First-principles data

Formula  Space group  System  Method  Remark  Result  experiment
CaClO  C2/m, #12  -  DFT-r2SCAN  -  calculated smallest direct gap 4.179 eV  -
chalcopyrite ZnSiP2  I-42d  at 2.5 GPa  DFT-PBEsol  -  calculated smallest direct gap 1.101 eV  ZnSiP2 (I-42d) at ambient pressure: smallest direct gap = 2.96 eV (300 K, electroreflectance)
Hf2TiS6  P-3m1  -2% biaxial strain in the (0001) plane  DFT (LDA)  -  calculated smallest direct gap 0.393 eV  -
InAlN2 (indium aluminum nitride)  P3m1, #156  +1.6% uniaxial strain along [1-100], other dimensions held  DFT-HSE06  -  calculated smallest direct gap 2.028 eV  Al0.5In0.5N (alloy, wurtzite, P63mc): optical gap = 2.56 eV (film, sputtered on sapphire, degenerate n-type 10^20-10^21 cm-3, Burstein-Moss shifted)
NaCuC2 (sodium copper carbide)  P4/mmm, #123  +1% biaxial strain in the (110) plane  DFT-PBEsol  -  calculated smallest direct gap 0.982 eV  -
Al3GaN3P  Cm, #8  +3% biaxial strain in the (010) plane, other dimensions held  HISS  doubtful  calculated smallest direct gap 0.687 eV  -
Ag2SiS3  Cmc21  -  DFT (LDA)  -  calculated smallest direct gap 1.507 eV  -
β-gallium(III) nitride  -  +2.4% shear strain between [110] and [001]  DFT-HSE06  -  calculated smallest direct gap 2.918 eV  unstrained GaN (zincblende, F-43m): band gap = 3.3 eV (direct)
ClILi2  I-42d, #122  +3% biaxial strain in the (001) plane  GW (G0W0 from r2SCAN)  -  calculated smallest direct gap 6.913 eV  -
zinc-blende GaSb  F-43m  +2.4% biaxial strain in the (111) plane, other dimensions held  DFT-HSE06  -  calculated smallest direct gap 0.311 eV  unstrained GaSb (zinc blende, F-43m): band gap = 0.73 eV (300 K, direct)
MgCd2ZnS4  P-42m  -  revM11  -  calculated smallest direct gap 7.563 eV  -
Mg4SSe2Te  C2/m  -  DFT-HSE06  -  calculated smallest direct gap 1.824 eV; hole mass (harmonic mean over directions) 0.480 m_e  -